DFT results

GGA-PBEsol predicts that a (112̄0) slab of rhombohedral Mg₂Pb₃S₃Se₂ [R3̄m, #166] (t_film = 8.0 Å) has an electron affinity (EA) of 3.41 eV.
HISS predicts that a (112̄0) slab of rhombohedral Eu₂PI [R3̄m, #166] (t_film = 4.3 Å) (remark: doubtful: this k-mesh is coarse for a metal) has an electron affinity (EA) of 1.86 eV.
optPBE-vdW predicts that the (010) surface of Hg5Se3Te2 [Imm2] (11.1 Å film) has an electron affinity (EA) of 5.01 eV.
GGA-PBEsol predicts that a (110) slab of cubic ThIrBi [F4̄3m, #216] (t_film = 9.6 Å) has an electron affinity (EA) of 3.47 eV.
HISS predicts that a slab model of the (110) surface of magnesium metagermanate (thickness: approx. 8 Å) has an electron affinity (EA) of 3.51 eV.
rVV10 predicts that a 2D sheet of monoclinic AsP₃ [Cm, #8] (4-layer) (remark: doubtful) has an electron affinity (EA) of 5.24 eV.
HISS gives a (100) slab of tetragonal KAg₂PSe₄ [I4̄2m, #121] (t_film = 10.3 Å) an electron affinity (EA) of 3.19 eV.
DFT-LDA gives the (001) surface of Cs3H2F [Immm] (6.5 Å film) an electron affinity (EA) of 1.32 eV.
r2SCAN+D3(BJ) predicts that a (110) slab of monoclinic hafnium oxide [P2₁/c, #14] (t_film = 3.6 Å) has an electron affinity (EA) of 2.21 eV. As measured, HfO2 (phase not stated) has an electron affinity of 2.7 eV.
r2SCAN meta-GGA gives a 2D sheet of ordered Hf₀.₇₅Zr₀.₂₅S₂ an electron affinity (EA) of 5.13 eV.
HSE06 hybrid DFT gives a (010) slab of monoclinic Rb₂Li₂PbO₄ [C2/m, #12] (t_film = 6.9 Å) an electron affinity (EA) of 2.70 eV.
HSE06 hybrid DFT gives a (112̄0) slab of rhombohedral ordered Sc₀.₄In₀.₆N [R3m, #160] (t_film = 7.0 Å) an electron affinity (EA) of 3.18 eV.